DFT results

We ran PBEsol on rescaled r2SCAN geometries on a free-standing 1.19 nm thick (111) film of cubic gold (space group Fm$\bar{3}$m) (5 atomic layers, with 6.8 H atoms/nm² adsorbed in an ordered layer on the top face, 300 K, current along [1-21]) (remark: not checked against measurements) and found that its ballistic conductance per unit width at E − E$_F$ = -0.2 eV is 10.6 G₀/nm, its ballistic conductance per unit width at E − E$_F$ = -0.1 eV is 10.7 G₀/nm, its ballistic conductance per unit width at E − E$_F$ = +0.1 eV is 10.2 G₀/nm and its ballistic conductance per unit width at E − E$_F$ = +0.2 eV is 10.9 G₀/nm.

We ran DFT (r2SCAN) on PtAl2 (space group Fm-3m) (fluorite-type structure, in tension along [221], other stresses relaxed) (remark: past the first instability in r2SCAN) and found that its dilatation at 25% applied strain in tension is 6.0 %, its dilatation at 27.5% applied strain in tension is 7.5 %, its dilatation at 30% applied strain in tension is 9.0 % and its dilatation at 32.5% applied strain in tension is 10.8 %.

When the ligand transfer F* + SiHCl(CH3)2 → H* + SiFCl(CH3)2, which hands H to a top Hf atom (originally bonded to 6 F) on a-HfF$_4$ (1.39 nm² cell) is calculated with HSE06-D3(BJ)//r2SCAN+rVV10 (remark: not checked against measurements; one site of one small amorphous model), the ΔE$_{ads}$ before reaction (negative if bound) is -0.84 eV, the reaction energy ΔE = E(separated products) − E(separated reactants) is 0.86 eV, the ΔE from separated reactants to adsorbed products, prior to desorption is 0.11 eV and the E$_{des}$(product) is 0.75 eV.

When an In atom (bonded to 6 O; 2.80 Å from the defect) at interstitial H (charge +1; as a hydroxyl; nearest metals Zn at 2.4 Å, Zn at 2.4 Å, Zn at 2.5 Å, Zn at 2.6 Å and In at 2.8 Å) in a-InZnO (In:Zn = 1:2) is calculated with LAK on r2SCAN geometries (remark: such values missed their lab check, which had only other elements; a learned potential made the glass), the ¹¹⁵In nuclear quadrupole coupling constant (C_Q) is 124 MHz.

When the reaction CO* → C* + O* on Si-terminated TaSi2(10-12) precovered with 15.7 Si per nm² (1.53 nm² cell) is calculated with harmonic transition-state theory on optB88-vdW//rev-vdW-DF2 (remark: the same calculation in rev-vdW-DF2 missed its lab check on clean surfaces' barriers; an adsorbed state may be short-lived; the layer has a lower arrangement that the search missed; the saddle has no imaginary mode on a rigid slab; the surface itself rearranges; the layer is metastable), the base-10 logarithm of the forward reaction rate constant in s⁻¹ at 200 °C is 6.0, the base-10 logarithm of the forward reaction rate constant in s⁻¹ at 300 °C is 7.0 and the base-10 logarithm of the forward reaction rate constant in s⁻¹ at 400 °C is 7.8.

When Ar diffusion along the Rh(111)/Al-terminated α-Al$_2$O$_3$(0001) coincidence interface (matched at 3:1 surface cells, rotated by 30°, Al2O3 strained by -2.2% and -2.2%) is calculated with DFT (r2SCAN) (remark: this method missed its lab check; an idealized interface; the cell's two interfaces act on each other across the thin layer), the solute segregation energy from the preferred site in bulk rhodium (negative for binding) is -2.82 eV.

We ran DFT (r2SCAN) on N substituting for O (N$_{O}$) in magnesium oxide (net spin 2 μB at charge +1 and 1 μB at charge 0) (remark: this method missed its lab check) and found that its trap level E$_t$ − E$_v$ (+/0) is 0.43 eV and its donor ionization energy (+/0) is 5.26 eV.

We ran DFT (r2SCAN) on an In atom (bonded to 6 O; 2.86 Å from the defect) at an O vacancy holding two H (charge +2; as one H on metal and a hydroxyl; the missing O was bonded to 2 In and 2 Ga; nearest metals Ga at 2.0 Å, In at 2.3 Å, Ga at 2.3 Å, In at 3.0 Å and In at 3.3 Å) in a-InGaO (In:Ga = 1:1) (remark: not checked against measurements; a learned potential made the glass; without the cell's charged background, about 0.2 eV higher per unit of positive charge; with the core hole its sign may differ) and found that its In 1s binding energy shift without final-state effects, relative to the In average in the defect-free film is -0.29 eV and its initial-state In 1s core-level shift (CLS) from the same atom's binding energy in the pristine structure is 0.32 eV.